First-principles data

At the r²SCAN level, TiMo2Sb (titanium molybdenum antimonide) in P4/nmm, no. 129 shows a D_calc of 7.99 g cm⁻³, an E_compound − E_competing phases of 129 meV atom⁻¹, a cohesive energy of 4.78 eV/atom and an electronic density of states at the Fermi level N(E_F) of 0.56 per eV per atom.
According to r²SCAN+rVV10, Sc3K3Te2Se4 in P-3m1, no. 164 has a D_calc of 4.12 g cm⁻³, an E_compound − E_competing phases of 18 meV atom⁻¹ and a cohesive energy of 4.34 eV/atom.
At the r²SCAN level, SnGeO4 in P-421m, no. 113 shows a D_calc of 6.61 g cm⁻³ and a cohesive energy of 4.85 eV/atom.
According to r²SCAN+rVV10, ThRh2As in Cmcm has a D_calc of 11.24 g cm⁻³, a cohesive energy of 6.25 eV/atom and an electronic density of states at the Fermi level N(E_F) of 0.668 per eV per atom.